r²SCAN+rVV10 predicts that Au at an interstitial site in Bi3SbTe6 (space group R-3m, rhombohedral) (an ordered alloy) has a net atomic charge of Au from Bader analysis, defect charge state +1 of -0.16 e and a net atomic charge of Au from Bader analysis, defect charge state -1 of -0.42 e.

DFT-r2SCAN gives Au at an interstitial site in rhombohedral BaTiO3 (space group R3m, rhombohedral) a net atomic charge of Au from Bader analysis, defect charge state +3 of 1.05 e and a net atomic charge of Au from Bader analysis, defect charge state +1 of 0.39 e.

DFT-r2SCAN predicts that Au at an interstitial site in Zn2SnO4 (space group P4122, tetragonal) (remark: the guest may have taken a host atom's site) has a net atomic charge of Au from Bader analysis, defect charge state +5 of 1.66 e and a net atomic charge of Au from Bader analysis, defect charge state +4 of 1.40 e.

DFT-r2SCAN gives interstitial Au in ferroelectric LiNbO3 (space group R3c) (remark: the guest may have taken a host atom's site) a net atomic charge of Au from Bader analysis, defect charge state +5 of 1.72 e, a net atomic charge of Au from Bader analysis, defect charge state +3 of 1.22 e and a net atomic charge of Au from Bader analysis, defect charge state +1 of 0.54 e.